DFT results

| formula | space group | system | method | remark | result | measured |
|---|---|---|---|---|---|---|
| L12 Ag3In | Pm-3m | neutral Ag-on-In antisite, 32-atom cell | DFT (LDA) | doubtful: the k-mesh, or the interpolation on it, may be too coarse | electronic density of states near the Fermi level (within about 0.4 eV) 0.286 states/eV per atom | - |
| orthorhombic ordered Si<sub>0.5</sub>Ge<sub>0.5</sub> | Imm2 | - | DFT (PBE) | - | computed widest band gap in the vicinity of the Fermi level 0.382 eV; computed energy separation between the highest filled and lowest empty states 0.382 eV | Si0.5Ge0.5 (alloy, amorphous): optical gap = 1.45 eV (film, hydrogenated a-Si,Ge:H, about 50 at.% Ge, glow discharge, Tauc plot) |
| orthorhombic ordered Mg<sub>0.5</sub>Cd<sub>0.25</sub>Zn<sub>0.25</sub>O | Pmm2 | neutral vacancy on the O sublattice (V<sub>O</sub>) (site 1 of 4), supercell of 32 atoms | DFT (PBEsol) | - | computed widest band gap in the vicinity of the Fermi level 1.606 eV; computed energy separation between the highest filled and lowest empty states 1.606 eV | - |
| tetragonal Fe2 La1 P2 | I4/mmm | (101) facet, 7.1 Å slab | DFT (PBEsol) | doubtful | vacuum work function 4.61 eV | - |